Compound & Case & Method & Remark & Migration barrier of the pair of substitutional Sn and a vacancy on Mo sites (along [010]) [eV] & Migration barrier of the pair of substitutional Sn and a vacancy on Mo sites (along [-100]) [eV] & Migration barrier of the Sn interstitial or interstitialcy (along [010]) [eV] & Migration barrier of the Sn interstitial or interstitialcy (along [-100]) [eV] \\
\hline
Sn diffusion along the coincidence interface of Mo(001) with TiN(001) & matched at 8:9 surface cells, rotated by 45°, TiN strained by -0.7% and -0.7% & DFT (r2SCAN) & this method missed its lab check; an idealized interface & 2.56 & 2.56 & 2.17 & 2.17 \\